Computed values

CuPtSr2 [Amm2]; DFT (r2SCAN); optical absorption per unit volume of a small spherical particle in water between 400 and 700 nm 23 μm²/μm³; optical absorption per unit volume of a small spherical particle in water between 700 and 1350 nm 9.1 μm²/μm³
C2H4N5NaO6 [C2/c]; r2SCAN+rVV10; carbon 2p occupation number per atom 2.1; centroid of the occupied C 2p PDOS (E_VBM = 0) -4.62 eV; oxygen 2p occupation number per atom 4.6; centroid of the occupied O 2p PDOS (E_VBM = 0) -2.47 eV; nitrogen 2p occupation number per atom 2.9; centroid of the occupied N 2p PDOS (E_VBM = 0) -4.27 eV
Cu2MgLa2 [P4/mbm]; DFT (r2SCAN); mean Bader charge on lanthanum atoms 1.18 e; mean Bader charge on magnesium atoms 0.56 e; mean Bader charge on copper atoms -1.46 e
Na3Cr3USe8 [R-3m]; DFT (r2SCAN); m_e* 1.00 m0
C8H14Cl2Cu2N4S2 [P21/c]; r2SCAN+rVV10; hole eff. mass (4° from ab-plane normal) 5.8 m0
Pd2BaF11 [I4/mcm]; DFT (r2SCAN); electronic density of states at the Fermi level N(E_F) 0.74 per eV per atom
AlPd6W [P4/mmm]; DFT (r2SCAN); G-modulus 86.8 GPa; Young's modulus E 228 GPa; Poisson ratio (ν) 0.32; theoretical density 12 g/cm3; bulk modulus under hydrostatic loading 207 GPa; universal anisotropic index 0.39
Ga2Pt2Sr [P4/nmm]; DFT (r2SCAN); plasma frequency 4.80 eV; Fermi velocity v_F (rms) 6.16 ×10⁵ m/s; product of electrical resistivity ρ and carrier mean free path λ 13.9 ×10⁻¹⁶ Ω m²; plasma frequency along the direction where it is lowest 3.20 eV; Drude plasma energy (maximum over directions) 5.42 eV; resistivity–mean free path product along the best axis 10.7 ×10⁻¹⁶ Ω m²
GaZr3O [Cmcm]; DFT (r2SCAN); C11 215 GPa; C12 132 GPa; C13 118 GPa; C22 210 GPa; C23 88.8 GPa; C33 278 GPa
ordered MgZr0.5Ti0.5N2 [P2/m]; r2SCAN with spin–orbit coupling; valence-band spin-splitting energy 0.00 meV; valence-band spin-splitting coefficient α 0.00 eV Å; conduction band spin-splitting energy 0.00 meV; conduction-band spin-splitting constant α 0.00 eV Å
Ti3CSbN [P-3m1]; DFT (r2SCAN); electronic density of states at the Fermi level N(E_F) 0.54 per eV per atom
PuCu2Cs2O6 [R-3m]; DFT (r2SCAN); cell volume per atom 17.8 A^3/atom